First-principles data

compound; system; method; remark; energy of the proposed path's top above the adsorbed reactant [eV]; energy of the proposed path's top relative to the gas-phase reactant [eV]
reaction Ru(EtCp)(dmpd)* → Ru(cyclo[C(CH2CH3)CCHCHCH])(dmpd)* + H* on Ru(10-15); dmpd: 2,4-dimethylpentadienyl; rev-vdW-DF2; "this method missed its lab check; the barrier may be far too high, as the path may not begin at the reactant's lowest pose; no saddle, as the path falls straight to the products"; 0.38; -3.74